Computed values

r²SCAN gives CGaY3 [No. 221] a nearest neighbours (Y–C) of 2.43 Å and a nearest neighbours (Y–Ga) of 3.43 Å.

r2SCAN with HSE06 band edges predicts that interstitial O in Sc11Nb3O24 [P1] (in the growth that favours it most) has a formation energy with Fermi level at valence band top (charge +2) of 1.04 eV, a formation energy with Fermi level at valence band top (charge +1) of 1.50 eV, a formation energy with Fermi level at valence band top (charge 0) of 2.69 eV and a formation energy with Fermi level at valence band top (charge -2) of 6.09 eV.

r2SCAN+rVV10 with HSE06 band edges gives Cu on Hg's site in CuHg2AlSe4 [I-4] (site 2b at 0 0 0.5, in the growth that favours it most) a formation energy with Fermi level in mid gap of 0.27 eV.

r²SCAN predicts that the (21-30) surface of YInO3 [P63cm] (ending in In0.5O (out of YInO3) over half a plane of O, YIn0.5O (out of YInO), half a plane of O and YInO3, from the bulk band edges) has an electron affinity of 3.29 eV.